amorphous SiO₂ surface with 4.1 OH groups per nm², band of the Si-O stretch of OH bonded to Hf and Si (mixed with the torsion of OH bonded to Si; 2 modes per cell) at the reacting site before the step O-H* + O-Hf(OH)3* → (O)2Hf(OH)2* + H2O (earlier: HfCl4 binds at O-H and loses Cl as HCl, then H2O replaces the grafted group's Cl with OH, releasing HCl (three times)), 1.5 nm² per periodic cell; DFT-PBEsol (remark: one small patch, and a learned potential made the glass); average interatomic distance in the bonds that stretch 1.653 angstrom